First-principles data

SnSSe (space group P6_3mc), isolated sheet, thickness of 2 layers by PBE0@PBE (remark: doubtful) => VBM depth below vacuum 7.2 eV
intermetallic Ba2SnBi2 (space group Immm) by GGA-PBEsol => Debye temperature from elastic constants 149.6 K
intermetallic FeIr2Rh (space group Pmm2), (110)-oriented surface, t_film = 8.7 Å by MACE-MPA-0 (machine-learned potential) (remark: not the ground state) => specific surface energy 2.2 J/m²
In4Pd8Ti6ZrHfSb4 (space group C2) by HSE => D_calc 8.203 g/cc, mean nearest-neighbour (NN) spacing 2.663 Å, a 8.756 Å, b-axis length 12.44 Å, c-axis lattice parameter 8.750 Å, lattice angle β of the conventional cell 90.14 deg
CsClF6 (space group R-3m) by r²SCAN => volume per atom 18 Å3/atom
H2HgNCl (space group Pmma) by HISS => computed largest eigenvalue gap in the neighborhood of the Fermi level 4.342 eV, computed electronic gap between occupied and empty levels 4.342 eV
Ti3MoC3 (titanium molybdenum carbide) (space group Cmcm) by HSE => computed band gap 0.0 eV
KIrS2 (potassium iridium sulfide) (space group R3m) by SevenNet-l3i5 (machine-learned potential) => bulk modulus B 64 GPa
Mg4Pt2PdAu (space group R-3m), (10-10) surface, 5.2 Å film by BEEF-vdW => WF 4.2 eV
IrGe (iridium germanide) (space group Pnma), (100)-oriented surface, t_film = 13.9 Å by DFT-LDA => DOS near E_F (about ±0.2 eV) 0.553 states/eV per atom
ordered Hf0.5Ti0.5N (space group C2/m) by GGA-PBEsol => formation enthalpy -1.9 eV atom⁻¹
Be2Cd2Zn3S7 (beryllium cadmium zinc sulfide) (space group Cm), neutral antisite zinc on the beryllium sublattice (ZnBe) (site 1 of 2), 42-atom supercell, elemental reference states by r2SCAN+D3(BJ) => formation energy E_f 0.3 eV